| Formula | Space group | Method | Result |
|---|---|---|---|
| MgScAlTe4 | I-4, tetragonal | PET-OMAD-S (machine-learned potential) | Voigt–Reuss–Hill shear modulus 10.21 GPa; modulus of elasticity (Hill average) 26.86 GPa; elastic modulus C11 37.02 GPa; elastic modulus C12 23.11 GPa; elastic modulus C13 18.77 GPa; elastic modulus C33 27.32 GPa |
| Ba2Zn2Sn | C2/c | PET-OMAD-S (machine-learned potential) | Voigt–Reuss–Hill shear modulus 15.01 GPa; modulus of elasticity (Hill average) 39.03 GPa; Poisson's ratio (Hill) 0.300; polycrystalline P-wave velocity 2.964 km s⁻¹; polycrystalline shear wave velocity 1.584 km s⁻¹; θD from the mean sound velocity 171.3 K |
| ScLaRu2O6 | C2/m, monoclinic | MACE-MPA-0 (machine-learned potential) | Voigt–Reuss–Hill shear modulus 58.99 GPa; modulus of elasticity (Hill average) 158.9 GPa; Poisson's ratio (Hill) 0.347; polycrystalline P-wave velocity 6.222 km s⁻¹; polycrystalline shear wave velocity 3.013 km s⁻¹; θD from the mean sound velocity 436.5 K |
| InAlPSb | P3m1, trigonal | PBEsol | Voigt–Reuss–Hill shear modulus 28.46 GPa; modulus of elasticity (Hill average) 73.49 GPa; elastic modulus C11 100.2 GPa; elastic modulus C12 42.15 GPa; elastic modulus C13 30.53 GPa; elastic modulus C33 121.6 GPa |
| Mg3STe2 | Imm2, orthorhombic | PBEsol | Voigt–Reuss–Hill shear modulus 13.50 GPa; modulus of elasticity (Hill average) 36.60 GPa; Poisson's ratio (Hill) 0.355; polycrystalline P-wave velocity 4.205 km s⁻¹; polycrystalline shear wave velocity 1.991 km s⁻¹ |
| Y4CuZn | P4/mmm, tetragonal | MACE-MPA-0 (machine-learned potential) | Voigt–Reuss–Hill shear modulus 26.29 GPa; modulus of elasticity (Hill average) 67.36 GPa; elastic modulus C11 86.76 GPa; elastic modulus C12 33.48 GPa; elastic modulus C13 38.80 GPa; elastic modulus C33 67.95 GPa |
| Co3AgCu2 | P3m1 | EAM (force field) | Voigt–Reuss–Hill shear modulus 44.18 GPa; modulus of elasticity (Hill average) 120.0 GPa; elastic modulus C11 210.9 GPa; elastic modulus C12 106.8 GPa; elastic modulus C13 94.50 GPa; elastic modulus C33 253.2 GPa |
| HfSn3S8 | P3m1, trigonal | PET-OMat-S+D3(BJ) (machine-learned potential) | Voigt–Reuss–Hill shear modulus 20.63 GPa; modulus of elasticity (Hill average) 52.20 GPa; elastic modulus C11 136.3 GPa; elastic modulus C12 37.46 GPa; elastic modulus C13 9.72 GPa; elastic modulus C33 32.82 GPa |